epsilon-Cu3Sn in Cmcm, no. 63, (0 1 0)-oriented surface
functional: DFT-r2SCAN
surface energy: 0.90 J/m²

As4CaCdSi2 in I-4, no. 82
functional: DFT-r2SCAN
net magnetic moment: 0.00 μB per atom